Simulation summary

Calculations on tetragonal CdK2SiTe4 (space group No. 121) with r2SCAN (remark: doubtful) yield a harmonic average of the effective mass of holes over crystal directions of 0.710 m_0.
Calculations on tetragonal IrMo2Zn (space group No. 123) with PBEsol (remark: without LO-TO splitting) yield a maximum zone-center phonon frequency (no LO-TO splitting) of 241 cm⁻¹.